At the rSCAN level, SnWSe4 (space group P2/m, #10) (remark: doubtful: it includes the strain energy of another functional's geometry) shows a mixing energy relative to SnSe2 and WSe2 in the P-3m1 structure of 49.73 meV per atom.